According to r²SCAN, tetragonal V5Mn4Ga (space group P4/mmm, No. 123) has a largest spin moment within a sphere of 2.77 μB.